CaIrNi (C2/m), neutral Ir-on-Ni antisite (Ir_Ni), 36-atom host supercell
functional: r²SCAN+rVV10
N(E) within ~0.4 eV of EF: 0.670 states/eV per atom

ZrTi2N (Cmmm), Hf-on-Ti substitution (Hf_Ti), on 1 of 18 sublattice sites
functional: r²SCAN
N(E) within ~0.4 eV of EF: 0.549 states/eV per atom

Ba2V5O9 (P4/mmm)
functional: HSE06
N(E) within ~0.4 eV of EF: 0.143 states/eV per atom

Pd6SiSb2 (P31m), As substituting for Sb, 1 in 12
functional: PBEsol
N(E) within ~0.4 eV of EF: 0.329 states/eV per atom

PtNiGe (P4/nmm), neutral Ni-on-Ge antisite, 24-atom cell
functional: HSE12s
N(E) within ~0.4 eV of EF: 0.182 states/eV per atom
electron spin polarization in an energy window around EF: -13.03 %
total spin moment per cell: 2.21 Bohr magnetons
maximum atom-resolved spin moment: 1.634 Bohr magnetons

SrCaIr4In4 (Cmmm)
functional: r²SCAN
N(E) within ~0.4 eV of EF: 0.470 states/eV per atom
alloy formation enthalpy from the I4/mmm parent compounds SrIr2In2 and CaIr2In2: 1.023 meV per atom

CrPt6Sb (P4/mmm)
functional: HISS
N(E) within ~0.4 eV of EF: 0.239 states/eV per atom
electron spin polarization in an energy window around EF: -30.02 %
maximum atom-resolved spin moment: 3.486 Bohr magnetons

Ca3Ag8Ga (Cm), neutral Ga-on-Ca antisite (Ga_Ca) (next to 12 Ag and 4 Ca), 36-atom host supercell
functional: r²SCAN+SOC
N(E) within ~0.4 eV of EF: 0.391 states/eV per atom

Ta4Nb2C3 (P31m), neutral missing Ta atom (v_Ta) (site 1 of 2), 27-atom host supercell
functional: r²SCAN
N(E) within ~0.4 eV of EF: 0.437 states/eV per atom

YIrSn (Pnma)
functional: r²SCAN+SOC
N(E) within ~0.4 eV of EF: 0.514 states/eV per atom

AgSO4 (P-1), neutral O interstitial, 36-atom cell
functional: PBEsol
N(E) within ~0.4 eV of EF: 0.302 states/eV per atom

TaNb5C3 (R3)
functional: mTASK
N(E) within ~0.4 eV of EF: 0.312 states/eV per atom

InB4P5 (Cm), neutral interstitial P (P_i), 30-atom host supercell
functional: PBEsol
N(E) within ~0.4 eV of EF: 0.103 states/eV per atom

La6SnP2Se3 (P-1)
functional: MS-B86bl
N(E) within ~0.4 eV of EF: 0.367 states/eV per atom

ScPtGaAl (Cmc21)
functional: TM
N(E) within ~0.4 eV of EF: 0.397 states/eV per atom

TlAuSe (C2/m), Cl-on-Se substitution (Cl_Se), on 1 of 12 sublattice sites
functional: r²SCAN
remark: doubtful: the average over energy may be far from the value at the Fermi level itself, and can even change the other way
N(E) within ~0.4 eV of EF: 0.116 states/eV per atom

La2Au2Ga (P4/mbm), Sr-on-La substitution (Sr_La), on 1 of 12 sublattice sites
functional: r²SCAN+SOC
N(E) within ~0.4 eV of EF: 0.648 states/eV per atom

RuOs2Pd4 (C2/m)
functional: PBEsol
N(E) within ~0.4 eV of EF: 1.038 states/eV per atom
Hill-averaged shear modulus GH: 132.0 GPa
VRH-averaged elastic modulus E: 340.4 GPa
maximum zone-centre phonon frequency ω_max of the modelled cell: 234.4 cm-1
alloy formation enthalpy from the C2/m parent compounds Os3Pd4 and Ru3Pd4: -3.395 meV per atom
isotropic Poisson ratio (VRH): 0.289

Ni7Ag2 (P-31m), neutral missing Ni atom (v_Ni) (next to 6 Ag and 6 Ni), 27-atom host supercell
functional: HSE06
N(E) within ~0.4 eV of EF: 0.311 states/eV per atom
electron spin polarization in an energy window around EF: -45.27 %
maximum atom-resolved spin moment: 1.111 Bohr magnetons

V4N2PAs (P-6m2), Cl-on-N substitution (Cl_N), on 1 of 8 sublattice sites
functional: r²SCAN
N(E) within ~0.4 eV of EF: 0.628 states/eV per atom

MgYbGa4 (P-6m2)
functional: HSE06
remark: doubtful
N(E) within ~0.4 eV of EF: 0.161 states/eV per atom

Mg2RhIn3 (Pmma), neutral N at an interstitial site (N_i), 24-atom host supercell
functional: TM
N(E) within ~0.4 eV of EF: 0.333 states/eV per atom

NiAs-type titanium(II) sulfide, Co-on-Ti substitution (Co_Ti), on 1 of 18 sublattice sites
functional: r²SCAN
remark: doubtful: the cells may be in different spin or electronic states, so their differences needn't come from the stated change
N(E) within ~0.4 eV of EF: 0.571 states/eV per atom
total spin moment per cell: 4.446 Bohr magnetons

K3Pt2O4 (Cmcm), neutral K vacancy (6-fold site), 36-atom cell
functional: PBEsol
N(E) within ~0.4 eV of EF: 0.520 states/eV per atom